amorphous InGaZnO4 (cooled at 270 K/ps), O atom (neighbours Zn at 1.91 Å (which has 4 O), Zn at 1.92 Å (5 O), In at 2.03 Å (5 O)), defect-free, quenched sample 3 / HSE06 ΔSCF on r2SCAN geometries (remark: not checked against measurements; a learned potential made the glass) / O 1s core-level shift (CLS) from the mean O binding energy in the pristine film: -0.84 eV